Calculations on SiMe3(NMe2) adsorbed on dried amorphous SiO2, with strained, exposed Si and 1.4 free OH per nm² (coverage 0.69 per nm², intact) with CCSD(T)-corrected RPA+rSE//r2SCAN+rVV10 (remark: not checked against measurements; one small patch, and a learned potential made the glass; the surface is metastable, as it has a lower form) yield an adsorption energy (negative if bound) of -1.81 eV.